formula & space group & method & formation energy [eV per atom] \\
\hline
AuSO4 & C2/c & r2SCAN & -0.86 \\
Li$_{4}$CuWO$_{6}$ & No. 5 & r2SCAN+U & -2.06 \\
Eu$_{2}$Mo$_{2}$O$_{7}$ & No. 166 & r2SCAN+U & -2.70 \\
Sr$_{3}$Pt$_{7}$B$_{2}$ & No. 166 & r2SCAN & -0.86 \\
BaPrCuTe$_{3}$ & No. 63 & r2SCAN+rVV10 & -1.48 \\
SrRh$_{2}$Zn$_{5}$ & No. 71 & r2SCAN & -0.33 \\
BaLuCuFeO$_{5}$ & No. 99 & r2SCAN+U & -2.46 \\
Y$_{6}$NiRh$_{5}$ & No. 65 & r2SCAN & -0.78 \\
Ba(SCN)Cl & No. 11 & r2SCAN & -1.31 \\
Ta$_{2}$Co$_{3}$ & No. 43 & r2SCAN & -0.05 \\
Y(CN$_{2}$)F & No. 63 & r2SCAN & -1.86 \\
NiRh$_{3}$Ga$_{2}$ & No. 164 & r2SCAN & -0.54 \\
RbAcTiS$_{4}$ & No. 11 & r2SCAN+rVV10 & -1.94 \\
K$_{2}$TlRhCl$_{6}$ & No. 148 & r2SCAN+rVV10 & -1.52 \\
SrCaCu$_{2}$Ge$_{2}$ & No. 164 & r2SCAN & -0.47 \\
Sc8AsP3Te4 & R-3m & r2SCAN & -1.56 \\